Simulation summary

1. an isolated pair of neutral Ne and Ta atoms, lowest electronic state found, the interaction energy over the bare nuclei's repulsion: scalar-relativistic r2SCAN (remark: not checked against measurements) screening function at r = 0.25 Å 0.166, screening function at r = 0.3 Å 0.128, screening function at r = 0.35 Å 0.0991, screening function at r = 0.4 Å 0.0780, screening function at r = 0.45 Å 0.0624, screening function at r = 0.5 Å 0.0504
2. an isolated pair of neutral Ge and Sr atoms, lowest electronic state found, the interaction energy over the bare nuclei's repulsion: scalar-relativistic r2SCAN (remark: not checked against measurements) screening function at r = 0.3 Å 0.134, screening function at r = 0.35 Å 0.106, screening function at r = 0.4 Å 0.0841, screening function at r = 0.45 Å 0.0674, screening function at r = 0.5 Å 0.0551, screening function at r = 0.6 Å 0.0370
3. an isolated pair of neutral B and Zr atoms, lowest electronic state found, the interaction energy over the bare nuclei's repulsion: scalar-relativistic r2SCAN (remark: not checked against measurements) screening function at r = 0.125 Å 0.406, screening function at r = 0.15 Å 0.352, screening function at r = 0.2 Å 0.273, screening function at r = 0.25 Å 0.221, screening function at r = 0.3 Å 0.181, screening function at r = 0.35 Å 0.146
4. pair of neutral Al and Ba atoms in vacuum, pair potential normalized to the Coulomb repulsion of the bare nuclei, lowest electronic state obtained: scalar-relativistic r2SCAN (remark: not checked against measurements) screening function at r = 1.2 Å 0.00815, screening function at r = 1.3 Å 0.00629, screening function at r = 1.4 Å 0.00474, screening function at r = 1.5 Å 0.00354, screening function at r = 1.6 Å 0.00261, screening function at r = 1.8 Å 0.00138